{"compound": "CsAlC2S3O3", "space_group": "P1", "method": "PBEsol", "remark": "doubtful: the cell and its end members may not have kept one structure", "enthalpy of mixing ΔH_mix from the R3̄ end members CsAlC₂O₆ and CsAlC₂S₆ [meV/atom]": 55.72}